Simulation summary

GW (G0W0@PBE) predicts that P-AuBr has a calculated band gap of 2.59 eV.
r²SCAN predicts that WO<sub>3</sub> (No. 113) has a calculated band gap of 1.64 eV. Measurements on WO3 (monoclinic, P21/c) find a band gap of 2.8 eV.